First-principles data

formula & space group & theory & calculated electronic band gap [eV] \\
\hline
CaReO$_4$Cl·2H$_2$O & No. 63 & hybrid DFT (HSE06) & 4.6 \\
B2 C3 La2 & No. 12 & hybrid DFT (HSE06) & 0.3 \\
F6 Nb1 Ra1 & No. 12 & hybrid DFT (HSE06) & 2.3 \\
AgFe(SeO3)2 & Pna21 & hybrid DFT (HSE06) & 3.1 \\
Ca1 Ga1 Pd1 Zn1 & No. 160 & DFT (r2SCAN) & 0.0 \\
Br5 Cl2 Hg2 Rb3 & No. 139 & hybrid DFT (HSE06) & 0.8 \\
Br6 Na1 Tl5 & No. 12 & r2SCAN+rVV10 & 2.6 \\
C4H6N7NaO2 & P21/c & r2SCAN+rVV10 & 4.1 \\